r²SCAN+rVV10 gives CaGa2I6 (space group R3) an elastic constant (C15) of 2.6 GPa.
r²SCAN+U gives Li2YbVF8 (space group I-4) an electrons per atom (filled shells, Yb 5d) of 0.9, a band centre from the valence band top (filled shells, Yb 5d) of -4.99 eV, an electrons per atom (filled shells, Yb 4f) of 13, a band centre from the valence band top (filled shells, Yb 4f) of -1.77 eV, an electrons per atom (filled shells, V 3d) of 2.9 and a band centre from the valence band top (filled shells, V 3d) of -2.19 eV.
r2SCAN meta-GGA predicts that Y2Al3Si4 (space group Cmce) has a nearest neighbours (Al–Si) of 2.48 Å and a nearest neighbours (Y–Si) of 3.02 Å.
r2SCAN meta-GGA predicts that In2Ni4Y2Ca (space group #12) has a mean Bader charge (Ca) of 1.38 e, a mean Bader charge (Y) of 1.56 e, a mean Bader charge (Ni) of -0.92 e and a mean Bader charge (In) of -0.42 e.
r²SCAN+rVV10 gives C7H13NO2S2 (space group #4) a shear modulus of 8.5 GPa, a Young's modulus of 21.3 GPa, a Poisson ratio of 0.25, a density of 1.57 g/cm³, a hydrostatic bulk modulus of 14.1 GPa and a universal anisotropy index of 1.2.
r2SCAN meta-GGA gives AuSb2As (space group #166) a calculated band gap with spin-orbit coupling of 0.00 eV.
r2SCAN meta-GGA predicts that CsBe2F5 (space group P4132) has a mean Bader charge (Cs) of 0.95 e, a mean Bader charge (Be) of 1.78 e and a mean Bader charge (F) of -0.90 e.
r2SCAN meta-GGA predicts that AuCrSnS3 (space group Cmcm) has a distance to the next valence band of its spin of 0.00 eV.
r2SCAN meta-GGA predicts that La2Mg3Pd2Al (space group Cm) has an elastic constant (C46) of 4.6 GPa.
r2SCAN meta-GGA predicts that Ru-99 Moessbauer spectrometry of Ru2BiYO7 (space group #74) has a mean isomer shift against Ru metal of -0.28 mm/s.
r2SCAN meta-GGA predicts that AlBeLa3S7 (space group #173) has an electron density of states mass of 2.0 m_e, an effective density of conduction states at 300 K of 7.1e+19 per cm³, a distance to the next conduction band of 0.10 eV, a hole mass of 1.1 m_e, a hole density of states mass of 1.2 m_e and an effective density of valence states at 300 K of 3.1e+19 per cm³.
r2SCAN meta-GGA predicts that Al8Cu4Ba (space group #139) has a states at the Fermi level of 0.23 per eV per atom.
r²SCAN+rVV10 predicts that Y8Ge3BiTe4 (space group #166) has an interband ε2 (0.5 eV) of 0.56, an interband ε2 (0.75 eV) of 0.19, an interband ε2 (1 eV) of 1.7, an interband ε2 (1.25 eV) of 8.1, an interband ε2 (1.5 eV) of 12 and an interband ε2 (2 eV) of 12.
r²SCAN+U predicts that NiTi2O5 (space group Cmcm) has an elastic constant (C11) of 349 GPa, an elastic constant (C12) of 159 GPa, an elastic constant (C13) of 118 GPa, an elastic constant (C22) of 285 GPa, an elastic constant (C23) of 107 GPa and an elastic constant (C33) of 283 GPa.
r²SCAN+U predicts that VTaAm2O6 (space group #14) has an electrons per atom (filled shells, Am 6d) of 1.0, a band centre from the Fermi level (filled shells, Am 6d) of -5.69 eV, an electrons per atom (filled shells, Am 5f) of 6.6, a band centre from the Fermi level (filled shells, Am 5f) of -0.66 eV, an electrons per atom (filled shells, Ta 5d) of 2.4 and a band centre from the Fermi level (filled shells, Ta 5d) of -6.59 eV.
r2SCAN meta-GGA gives Bi2Ba2Si4O13 (space group #15) a field gradient Vzz (Ba) of -12.3 ×10²¹ V/m², a field gradient's asymmetry (Ba) of 0.78, a quadrupole coupling size (Ba) of 70.4 MHz, a highest NQR line (Ba) of 38.6 MHz, a field gradient Vzz (Bi) of -25.4 ×10²¹ V/m² and a field gradient's asymmetry (Bi) of 0.44.